Simulation summary

Compound & Space group & System & Method & Remark & ΔE$_f$ [eV] \\
\hline
CsLaZnTe$_3$ & Cmcm, No. 63 & neutral La vacancy, 36-atom cell, chemical potentials of the pure elements & PET-OMat-S+D3(BJ) (machine-learned potential) & - & 6.52 \\
Pb$_3$Sn$_2$S$_5$ & C2/m, No. 12 & neutral Pb vacancy (site 2 of 2), 30-atom cell, chemical potentials of the pure elements & AM05 & doubtful: it includes the strain energy of another functional's geometry & 1.27 \\
Ge$_2$Si$_3$ & R3m, No. 160 & neutral Si antisite on the Ge site (next to 4 Ge), in the silicon-rich limit, using a cell of 40 atoms & PBEsol & doubtful: it includes the strain energy of another functional's geometry & 0.09 \\
In2AlAs3 & I-4m2 & neutral As-on-In antisite, 30-atom cell, from the pure elements & PET-OMat-S (machine-learned potential) & - & 1.43 \\